Crystal	Case	Theory	Remark	Reaction energy (each species adsorbed separately) [eV]
bond scission in CCHCHCHC* to give CHCHCHC* and a carbon adatom on Ir(111) with a pre-existing nitrogen adlayer of 3.9 atoms per nm²	A = 1.03 nm²	rev-vdW-DF2	not checked against measurements	1.22